compound & symmetry & case & method & remark & result \\
\hline
B19 VPt & Pmma, no. 51 & - & r2SCAN meta-GGA & - & DOS within ~0.2 eV of E$_{F}$ 0.972 states/eV per atom; ⟨v$_{F}$⟩ 3.335 10⁵ m/s \\
La$_{2}$PtPdP$_{2}$ & P$\bar{6}$m2, no. 187 & - & r2SCAN meta-GGA & - & DOS within ~0.2 eV of E$_{F}$ 0.287 states/eV per atom; unscreened plasma energy averaged over polarisation directions 2.277 eV; Drude plasma frequency for light polarized in the basal plane 2.630 eV; intraband plasma energy for polarisation parallel to the c axis 1.316 eV; ⟨ρλ⟩ (orientational average) 43.26 10⁻¹⁶ Ω m²; bulk resistivity × MFP, basal plane 34.12 10⁻¹⁶ Ω m² \\
Sc$_{4}$As$_{3}$S & Cmmm, no. 65 & -1% biaxial strain in the (001) plane & r2SCAN meta-GGA & - & DOS within ~0.2 eV of E$_{F}$ 0.229 states/eV per atom; strain energy 2.539 meV per atom; average in-plane stress (tensile positive) -2.087 GPa \\
SnIn$_{2}$Te$_{4}$ & R$\bar{3}$m, no. 166 & - & DFT-LDA & - & DOS within ~0.2 eV of E$_{F}$ 0.300 states/eV per atom \\
Ta$_{2}$Ti$_{4}$C$_{3}$ & P3m1, no. 156 & - & r2SCAN-L & - & DOS within ~0.2 eV of E$_{F}$ 0.938 states/eV per atom \\
body-centered cubic Ba & - & +1.5% biaxial strain in the (001) plane & r2SCAN meta-GGA & - & DOS within ~0.2 eV of E$_{F}$ 1.274 states/eV per atom; ⟨v$_{F}$⟩ 3.809 10⁵ m/s; unscreened plasma energy averaged over polarisation directions 2.825 eV; Drude plasma frequency for light polarized in the basal plane 2.846 eV; intraband plasma energy for polarisation parallel to the c axis 2.782 eV; ⟨ρλ⟩ (orientational average) 26.38 10⁻¹⁶ Ω m² \\
RhPdCu$_{6}$ & P4/mmm, no. 123 & - & MS2 & doubtful & DOS within ~0.2 eV of E$_{F}$ 0.702 states/eV per atom \\
WTaNbRu$_{3}$ & P4mm, no. 99 & - & HSE06 hybrid DFT & - & DOS within ~0.2 eV of E$_{F}$ 0.557 states/eV per atom \\
CoSi$_{2}$ & I4/mcm, no. 140 & at 3 GPa & HSE06 hybrid DFT & - & DOS within ~0.2 eV of E$_{F}$ 0.236 states/eV per atom \\
Nb4N5 & I4/m & +1.6% biaxial strain in the (001) plane & DFT-LDA & - & DOS within ~0.2 eV of E$_{F}$ 0.254 states/eV per atom \\
Cu$_{6}$InSn & P$\bar{6}$m2, no. 187 & on the lattice of Ni6InSn & DFT-LDA & - & DOS within ~0.2 eV of E$_{F}$ 0.273 states/eV per atom \\
Co$_{2}$PdSn$_{4}$ & R$\bar{3}$m, no. 166 & +2.25% biaxial strain in the (0001) plane, other dimensions held & r2SCAN meta-GGA & - & DOS within ~0.2 eV of E$_{F}$ 0.631 states/eV per atom; strain energy 14.86 meV per atom; average in-plane stress (tensile positive) 5.276 GPa \\
Cu$_{4}$Sn & I4/m, no. 87 & +1.6% biaxial strain in the (001) plane & DFT (PBEsol) & - & DOS within ~0.2 eV of E$_{F}$ 0.266 states/eV per atom; average in-plane stress (tensile positive) 1.147 GPa \\
CaScCu$_{2}$Si$_{2}$ & P$\bar{3}$m1, no. 164 & on the lattice of CaScCu2Ga2 & r2SCAN meta-GGA & - & DOS within ~0.2 eV of E$_{F}$ 0.304 states/eV per atom; unscreened plasma energy averaged over polarisation directions 3.243 eV; Drude plasma frequency for light polarized in the basal plane 3.763 eV; intraband plasma energy for polarisation parallel to the c axis 1.796 eV; ⟨ρλ⟩ (orientational average) 26.05 10⁻¹⁶ Ω m²; bulk resistivity × MFP, basal plane 20.03 10⁻¹⁶ Ω m² \\
Cu3AsTe2Se2 & C2 & +3% uniaxial strain along [001], other dimensions held & HSEsol+SOC & - & DOS within ~0.2 eV of E$_{F}$ 0.032 states/eV per atom; strain energy 5.452 meV per atom; uniaxial tensile stress (negative in compression) 2.475 GPa \\
TiTa$_{4}$ & R$\bar{3}$m, no. 166 & - & DFT (PBEsol) & - & DOS within ~0.2 eV of E$_{F}$ 1.507 states/eV per atom; polycrystalline shear modulus in the Voigt-Reuss-Hill approximation 54.64 GPa; Young's modulus (Voigt–Reuss–Hill average) 149.4 GPa; elastic constant C$_{11}$ 267.2 GPa; elastic constant C$_{12}$ 146.5 GPa; elastic constant C$_{13}$ 147.5 GPa \\
TaHfInC & P-6m2 & - & HSE06 hybrid DFT & - & DOS within ~0.2 eV of E$_{F}$ 0.258 states/eV per atom; polycrystalline shear modulus in the Voigt-Reuss-Hill approximation 113.2 GPa; Young's modulus (Voigt–Reuss–Hill average) 277.4 GPa; elastic constant C$_{11}$ 333.0 GPa; elastic constant C$_{12}$ 90.90 GPa; elastic constant C$_{13}$ 96.19 GPa \\
CoNiZn$_{2}$ & P4/mmm, no. 123 & - & HSE06 hybrid DFT & - & DOS within ~0.2 eV of E$_{F}$ 0.254 states/eV per atom; spin polarisation near the Fermi level -17.29 %; largest on-site spin moment 1.882 Bohr magnetons \\
MoVN & P3m1 & on the lattice of TiVN & HSE06 hybrid DFT & - & DOS within ~0.2 eV of E$_{F}$ 0.579 states/eV per atom; ⟨v$_{F}$⟩ 5.893 10⁵ m/s \\
NbTiSi$_{4}$ & C2/m, no. 12 & - & DFT (PBEsol) & - & DOS within ~0.2 eV of E$_{F}$ 0.526 states/eV per atom; unscreened plasma energy averaged over polarisation directions 5.187 eV; ⟨ρλ⟩ (orientational average) 10.78 10⁻¹⁶ Ω m² \\
MgAg$_{2}$PbSe$_{4}$ & I$\bar{4}$2m, no. 121 & - & DFT (PBEsol) & - & DOS within ~0.2 eV of E$_{F}$ 0.217 states/eV per atom; polycrystalline shear modulus in the Voigt-Reuss-Hill approximation 11.01 GPa; Young's modulus (Voigt–Reuss–Hill average) 30.74 GPa; elastic constant C$_{11}$ 56.53 GPa; elastic constant C$_{12}$ 46.06 GPa; elastic constant C$_{13}$ 45.55 GPa \\
Mo$_{2}$GaC MAX phase & - & - & HSE06 hybrid DFT & - & DOS within ~0.2 eV of E$_{F}$ 0.455 states/eV per atom \\
LaScSb & I4/mmm & - & M06-SX & - & DOS within ~0.2 eV of E$_{F}$ 0.544 states/eV per atom \\
V$_{3}$Mo$_{2}$Pd & P4/mmm, no. 123 & - & BLYP & - & DOS within ~0.2 eV of E$_{F}$ 1.075 states/eV per atom \\